1. SnCl4 (P2/c): HSE06@PBE calculated band gap 3.61 eV
2. SnHfZn2O6 (R3), +1.6% (11-20) biaxial strain: PBE0@PBE calculated band gap 5.14 eV
3. Sn2TiSe6, 2D form: LAK (remark: doubtful: the result may owe much to the strain of another method's geometry) calculated band gap 0.20 eV
4. Al2Cu2Pt (R3m): DFT-PBEsol calculated band gap 0.00 eV
5. Si3Ge2Sn (Imm2), -2.4% (001) biaxial strain: DFT-PBE (remark: doubtful: the gap is so narrow that the bands may be crossed or inverted) calculated band gap 0.07 eV
6. SnHfS2Se2 (Pm), +2.4% (100) biaxial strain: HSEsol calculated band gap 0.00 eV
7. GaTe (R3m), same cell size and shape as GaSe: PBE+D3(BJ) calculated band gap 0.00 eV [observed: unstrained GaTe (layered, C2/m): band gap = 1.8 eV (0 K)]
8. Nb2TaAsO10 (Pm), -3% [010] uniaxial strain, lateral dimensions fixed: DFT-PBEsol calculated band gap 0.35 eV
9. MoW2O9 (P4/mmm), at 8 GPa: DFT-PBEsol calculated band gap 0.00 eV
10. TaVGe4 (Pmc2_1), +2% [001] uniaxial strain, lateral dimensions fixed: rSCAN calculated band gap 0.00 eV
11. Ag2LiH6 (P321), +1.5% (10-10) biaxial strain: DFT (LDA) calculated band gap 0.00 eV
12. D019 Ti3Ga (P63/mmc), +0.75% biaxial strain in the (0001) plane: r2SCANh calculated band gap 0.00 eV
13. SiGe5N8 (Pm), +1.5% biaxial strain in the (001) plane: PBE+D3 calculated band gap 2.47 eV
14. AlLaO3 (I4/mcm), +2% (001) biaxial strain: WC calculated band gap 3.67 eV [observed: unstrained AlLaO3 (phase not stated): band gap = 5.8 eV]
15. InSe, 2D form: PBE0@PBE calculated band gap 2.71 eV
16. CuTi (Pm-3m), same cell size and shape as ScCu: DFT-PBE calculated band gap 0.00 eV